Computed values

Formula  System  Theory  Remark  Mean bond length ⟨r⟩ of the stretching bonds [angstrom]
(101) surface of α-cristobalite SiO$_2$ with 4.9 Q³ silanols/nm²  band of the O-H stretch of weakly hydrogen-bonded OH bonded to Si (the higher in wavenumber of 2 such; 2 modes per cell) at the reacting site after the step O-SiMe3* + AlCl3 → O-AlCl2* + SiMe3Cl (earlier: SiMe3(NMe2) binds at O-H and loses NMe2 as HNMe2), 1.6 nm² cell  rev-vdW-DF2  the product may have lower forms  0.977